Simulation summary

When CuAl2 in No. 164 is calculated with DFT-PBE, the theoretical energy gap is 0.00 eV. When CuAl2 (CuAl2 type, I4/mcm) is measured, the band gap is 0 eV (a metal, no gap).
We ran DFT-PBEsol on an atomically thin sheet of TeMoO6 (biaxial in-plane strain ε = +1.5%) (remark: doubtful: the gap is so narrow that the bands may be crossed or inverted) and found that its theoretical energy gap is 0.06 eV.
When K5AuPAs in No. 186 is calculated with revPBE, the theoretical energy gap is 0.79 eV.
We ran revPBE on LaBiTi2O6 in No. 155 (pressure: 7.5 GPa) and found that its theoretical energy gap is 0.00 eV.
We ran DFT-PBEsol on Fe2ZrSi2 in No. 139 (-1.2% biaxial strain parallel to (001)) and found that its theoretical energy gap is 0.00 eV.
We ran DFT-r2SCAN on Mg2SnSiO6 in Cm and found that its theoretical energy gap is 2.80 eV.
We ran r²SCAN+rVV10 on Zn2TaNb3Ge4Sb2 in I4mm and found that its theoretical energy gap is 0.00 eV.
When ZnSe in P63mc (on the lattice of ZnS) is calculated with HSE06@PBE, the theoretical energy gap is 3.20 eV. Experimentally, unstrained ZnSe (cubic, F-43m) has a band gap of 2.6 eV.
When GaAl5P6 in No. 8 is calculated with DFT-r2SCAN, the theoretical energy gap is 1.91 eV.
When InAl2BN4 in No. 8 is calculated with DFT-PBEsol, the theoretical energy gap is 1.79 eV.
When an atomically thin sheet of RuFeBr6 (biaxial in-plane strain ε = +0.8%) is calculated with DFT-PBEsol (remark: doubtful), the theoretical energy gap is 0.00 eV.
We ran HSE06@PBE on GeSi3O8 in No. 12 (-2.4% biaxial strain parallel to (001)) and found that its theoretical energy gap is 6.48 eV.
We ran revPBE on Na3SbTe4 in Pm-3m and found that its theoretical energy gap is 0.00 eV.
When rock-salt CaO in Fm-3m (+2% biaxial strain in the (001) plane) is calculated with DFT-PBEsol, the theoretical energy gap is 3.46 eV. When unstrained CaO (NaCl type, Fm-3m) is measured, the band gap is 7.0 eV (approximate value).
We ran DFT-PBE on TaNb3AsP3 in Pmm2 (+1.5% uniaxial strain along [100]) and found that its theoretical energy gap is 0.00 eV.
We ran DFT-PBE on Ca2TiSiO6 in Fm-3m (+1.5% biaxial strain in the (001) plane) and found that its theoretical energy gap is 2.34 eV.